Q: What does PET-OMAD-S (machine-learned potential) give for CdSrCs₂Sb₂ (space group P-4m2)?
A: The formation enthalpy is -0.63 eV per atom.

Task: estimate the RPA@r2SCAN result for NbPt2Co (space group P4/mmm) (remark: doubtful: it includes the strain energy of another functional's geometry).
Answer: formation enthalpy -0.49 eV per atom

Task: estimate the SevenNet-l3i5 (machine-learned potential) result for ZrSnO₃ (space group Amm2).
Answer: formation enthalpy -2.39 eV per atom

Q: What does r2SCAN give for CuCoAs (space group P4/nmm)?
A: The formation enthalpy is -0.06 eV per atom.

Task: estimate the BEEF-vdW result for In5N3As2 (space group R3m) (remark: doubtful: it includes the strain energy of another functional's geometry).
Answer: formation enthalpy 0.21 eV per atom

Q: What does r2SCAN give for PbZnCdSe₄ (space group I-4)?
A: The formation enthalpy is -0.51 eV per atom.

Task: estimate the SevenNet-l3i5 (machine-learned potential) result for PbCuO2 (space group Cmmm).
Answer: formation enthalpy -0.72 eV per atom

Q: What does HSE06 give for AuScHg (space group P-62m)?
A: The formation enthalpy is -0.59 eV per atom.

Task: estimate the rVV10 result for La4PdCuZn2 (space group P-6m2).
Answer: formation enthalpy -0.32 eV per atom

Q: What does HSE06 give for Sn₃In₃Ag₄ (space group P2/c)?
A: The formation enthalpy is 0.07 eV per atom.

Q: What does PET-OMat-S (machine-learned potential) give for CrV₂N (space group P6₃/mmc)?
A: The formation enthalpy is -0.50 eV per atom.

Task: estimate the LDA result for Pb₄SO₇ (space group R3) (remark: doubtful: it includes the strain energy of another functional's geometry).
Answer: formation enthalpy -0.96 eV per atom
Measurements on Pb4SO7 (phase not stated) find a formation enthalpy of -388.8 kcal/mol (298 K).